Calculated properties

When NaLiPdSe2 [Cmc21] is calculated with DFT (r2SCAN) (remark: without LO-TO splitting), the highest-frequency Γ mode without LO–TO splitting is 365 cm⁻¹. We ran r²SCAN+rVV10 on orthorhombic Be2C6N6Os [Immm, No. 71] (remark: without LO-TO splitting) and found that its highest-frequency Γ mode without LO–TO splitting is 2270 cm⁻¹. We ran DFT (r2SCAN) on rhombohedral N4NaScTi2 [R-3m, No. 166] (remark: without LO-TO splitting) and found that its highest-frequency Γ mode without LO–TO splitting is 694 cm⁻¹. When tetragonal NaS2Sn [I-42m, No. 121] is calculated with DFT (r2SCAN) (remark: without LO-TO splitting), the highest-frequency Γ mode without LO–TO splitting is 345 cm⁻¹. We ran DFT (r2SCAN) on trigonal AlCsO8Se2 [P-3, No. 147] (remark: without LO-TO splitting) and found that its highest-frequency Γ mode without LO–TO splitting is 974 cm⁻¹. We ran DFT (r2SCAN) on monoclinic InLi2S4Sb [P2/c, No. 13] (remark: without LO-TO splitting) and found that its highest-frequency Γ mode without LO–TO splitting is 302 cm⁻¹. We ran r²SCAN+rVV10 on tetragonal FK2NbO3 [I4mm, No. 107] (remark: without LO-TO splitting) and found that its highest-frequency Γ mode without LO–TO splitting is 793 cm⁻¹. We ran DFT (r2SCAN) on wollastonite (monocalcium silicate) [P-1, No. 2] (remark: without LO-TO splitting) and found that its highest-frequency Γ mode without LO–TO splitting is 1070 cm⁻¹. We ran DFT (r2SCAN) on monoclinic B2O6RbV [P21/c, No. 14] (remark: without LO-TO splitting) and found that its highest-frequency Γ mode without LO–TO splitting is 1446 cm⁻¹. When cubic RbBO2 (rubidium metaborate) [Fd-3m, No. 227] is calculated with DFT (r2SCAN) (remark: without LO-TO splitting), the highest-frequency Γ mode without LO–TO splitting is 994 cm⁻¹. When orthorhombic I5Li4Na [Cmc21, No. 36] is calculated with r²SCAN+rVV10 (remark: without LO-TO splitting), the highest-frequency Γ mode without LO–TO splitting is 320 cm⁻¹. When rhombohedral NaBr3 (sodium tribromide) [R-3m, No. 166] is calculated with DFT (r2SCAN) (remark: without LO-TO splitting), the highest-frequency Γ mode without LO–TO splitting is 176 cm⁻¹. When CdHfF6 [R-3] is calculated with DFT (r2SCAN) (remark: without LO-TO splitting), the highest-frequency Γ mode without LO–TO splitting is 640 cm⁻¹. When rhombohedral KAl(SO4)2 (anhydrous potassium alum) [R-3, No. 148] is calculated with DFT (r2SCAN) (remark: without LO-TO splitting), the highest-frequency Γ mode without LO–TO splitting is 1299 cm⁻¹. When orthorhombic Cl4Mg5Na4Se5 [Pmmn, No. 59] is calculated with DFT (r2SCAN) (remark: without LO-TO splitting), the highest-frequency Γ mode without LO–TO splitting is 309 cm⁻¹. We ran DFT (r2SCAN) on monoclinic CsNbO6W [Cc, No. 9] (remark: without LO-TO splitting) and found that its highest-frequency Γ mode without LO–TO splitting is 963 cm⁻¹. We ran DFT (r2SCAN) on monoclinic B2LaN3 [Cm, No. 8] (remark: without LO-TO splitting) and found that its highest-frequency Γ mode without LO–TO splitting is 1168 cm⁻¹. We ran r²SCAN+rVV10 on monoclinic MoRb2Se4 [P21/m, No. 11] (remark: without LO-TO splitting) and found that its highest-frequency Γ mode without LO–TO splitting is 357 cm⁻¹. When O3-NaO2Sc is calculated with DFT (r2SCAN) (remark: without LO-TO splitting), the highest-frequency Γ mode without LO–TO splitting is 542 cm⁻¹. We ran DFT (PBEsol) on tetragonal LiO2Y (remark: without LO-TO splitting) and found that its highest-frequency Γ mode without LO–TO splitting is 502 cm⁻¹. When orthorhombic BiTaO4 (bismuth orthotantalate) [C2221, No. 20] is calculated with DFT (r2SCAN) (remark: without LO-TO splitting), the highest-frequency Γ mode without LO–TO splitting is 899 cm⁻¹. When hexagonal AsBa3K3P2 [P-62m, No. 189] is calculated with r²SCAN+rVV10 (remark: without LO-TO splitting), the highest-frequency Γ mode without LO–TO splitting is 209 cm⁻¹. When orthorhombic Cl5CsLi4 [Amm2, No. 38] is calculated with DFT (r2SCAN) (remark: without LO-TO splitting), the highest-frequency Γ mode without LO–TO splitting is 414 cm⁻¹. We ran r²SCAN+rVV10 on hexagonal BaLiP [P-6m2, No. 187] (remark: without LO-TO splitting) and found that its highest-frequency Γ mode without LO–TO splitting is 380 cm⁻¹.